Computed values

r²SCAN predicts that Hf2TaAlC2 (space group P63/mmc) has a modulus of rigidity of 130 GPa and a Young modulus of 315 GPa.
GGA-PBEsol gives Sc4Zr3WN8 (space group R-3m) a modulus of rigidity of 171 GPa and a Young modulus of 420 GPa.